| formula | space group | theory | remark | heat of formation [eV/atom] |
|---|---|---|---|---|
| hexagonal ordered Hg0.5Zn0.5Se | P63mc, #186 | PBE+D4 | doubtful: it includes the strain energy of another functional's geometry | -0.38 |
| monoclinic Ga2AlBP4 | Cm, #8 | PET-MAD-S 1.6+D3(BJ) (machine-learned potential) | - | -0.42 |
| monoclinic ordered BeCd0.5Zn0.5Te2 | Cm, #8 | PET-OMat-S (machine-learned potential) | - | -0.39 |
| monoclinic NaAgN2O4 | Cm, #8 | PBE+D3(BJ) | doubtful: it includes the strain energy of another functional's geometry | -0.53 |